Simulation summary

## Zr3Ni4BiAsSb2 (I222)
PBEsol results
mixing energy relative to Zr3Ni4Bi2Sb2 and Zr3Ni4As2Sb2 in the I-42m structure: 10.39 meV atom⁻¹